Crystal & Theory & Minimum W-W internuclear distance [Å] \\
\hline
the Σ61 (11 1 0)[001] symmetric tilt grain boundary in bcc W & r²SCAN & 2.59 \\